Calculated properties

Task: estimate the WC result for Ag₂Al in Cmmm (under uniaxial strain of +1% in the [010] direction).
Answer: density of states within about 0.2 eV of the Fermi energy 0.256 states/eV per atom

Q: What does r2SCAN meta-GGA give for CoNi₃Si₈ in Cmmm ((010) biaxial strain, ε∥ = +2.25%, ε⊥ = 0)?
A: The calculated VBM–CBM gap is 0.0 eV.